According to DFT (PBEsol), La₂O₂(O₂) [C2/m] has a magnetic moment per atom of 0.0 μB/atom. At the r2SCAN meta-GGA level, Mg3Be8Al6Ge2N16 [P-3m1] shows a magnetic moment per atom of 0.0 μB/atom. According to r2SCAN meta-GGA, Ni₂AlSi₂ [P3̄m1] has a magnetic moment per atom of 0.0 μB/atom. At the DFT-LDA level, indium bismuthide (InBi) [P4/nmm] shows a magnetic moment per atom of 0.0 μB/atom. At the r2SCAN+rVV10 level, NaNdSe₂ [R3̄m] (remark: 4f moments left out) shows a magnetic moment per atom of 0.0 μB/atom. According to r2SCAN meta-GGA, HfSn₆O₈ [R3̄] has a magnetic moment per atom of 0.0 μB/atom. According to r2SCAN meta-GGA, Sm₂ReBC [Pnma] (remark: 4f moments left out) has a magnetic moment per atom of 0.0 μB/atom. According to r2SCAN+rVV10, Li₂CdTe₂ [R3m] has a magnetic moment per atom of 0.0 μB/atom. At the r2SCAN meta-GGA level, GdLu6AlMo12O48 [P1] (remark: the magnetic order is undecided) shows a magnetic moment per atom of 0.1 μB/atom. At the r2SCANh level, Ag8MnGa6GeO8S8 [P1] (remark: the magnetic order is undecided) shows a magnetic moment per atom of 0.2 μB/atom. According to r2SCAN+rVV10, Ba2Bi [I4/mmm] has a magnetic moment per atom of 0.0 μB/atom. According to r2SCAN+rVV10, ZnGa₂GeAs₄ [I4̄2m] has a magnetic moment per atom of 0.0 μB/atom. According to r2SCAN meta-GGA, CoIrAl₂ [Fm3̄m] has a magnetic moment per atom of 0.0 μB/atom. According to r2SCAN meta-GGA, CoAlO₂ [R3̄m] (remark: the magnetic order is undecided) has a magnetic moment per atom of 0.5 μB/atom. At the DFT (PBEsol) level, Ho₂ScRu₂Si₃ [Cmcm] (remark: 4f moments left out) shows a magnetic moment per atom of 0.0 μB/atom. According to r2SCAN meta-GGA, MgCdTe₂ [Cmmm] has a magnetic moment per atom of 0.0 μB/atom.